Simulation summary

MACE-MPA-0 (machine-learned potential) predicts that Ca2LuPd7P3 (I-4m2) has a B0 of 102 GPa.
r2SCAN meta-GGA predicts that CoAuCuBi₃ (P3̄m1, trigonal) (-0.8% biaxial strain parallel to (112̄0)) has an out-of-plane strain normal to (112̄0) of 0.909 %.
CAM-B3LYP predicts that C₅FeO₅ (C2/c, monoclinic) has a theoretical minimum direct band gap of 8.084 eV.
PBEsol+D3 predicts that SrZnGe₂O₆ (R3̄, rhombohedral) (remark: doubtful) has a harmonic average of the effective mass of holes over crystal directions of 1.984 m0.